cubic Nb3Ru (space group Pm-3n, No. 223) | DFT-r2SCAN | atomic volume 17.0 Å³/atom